First-principles data

Formula, Space group, System, Theory, Remark, Result
Cu on B in CHA-type silica with 3 Ge, -, -, our DFT code (PBE-D4), -, host–guest binding energy for N2 74.6 kJ mol⁻¹; host–guest binding energy for CO2 42.2 kJ mol⁻¹; theoretical density 1.94 g/cc; pore-limiting diameter (PLD) 3.1 Å
"beryllium-doped BP with a dopant concentration of 10^19 cm⁻³, grown at 1100 °C and anion share 0.5", -, -, VASP (PBEsol with hybrid band edges), "in holes, at the solubility limit", log10 doping limit (cm⁻³) 18.64
"Os(0001) with a surface layer of Au3Ni (T = 400 °C, strain = +0.5%)", -, -, our DFT code (PBE), -, d-band centre (εd) -3.82 eV; minimum exchange energy with the second layer 1.25 eV; ΔE for CO adsorption -1.18 eV; metal–CO stretching frequency for on-top CO 462 1/cm; vibrational frequency of the C–O stretch of CO on the atop site 2036 1/cm
"SiC: 4H-SiC with 4 C added and 1 Si removed, in charge state −2, structure 91eb3c", -, -, DFT (r2SCAN), -, energy relative to the starting structure -9.33 eV
AcIr4B4, P42/n, -, DFT (r2SCAN), -, net magnetic moment μ 0.0 μ_B/atom
"MoTe2, doped with 10^18 cm⁻³ P, grown at 650 °C with anion share 0.3", -, -, VASP (PBEsol), -, log10 p (cm^-3) 16.60; acceptor ionization energy 0.265 eV; dopant supersaturation 0.398 eV
tetragonal Ni2ScSi2, I4/mmm, (103) slab, RPBE, -, hydrogen adsorption energy calculated with the RPBE functional -0.23 eV
tetragonal ScRbCl2F2, P4/mmm, no spin, DFT (r2SCAN), -, cell volume per atom 23 A^3/atom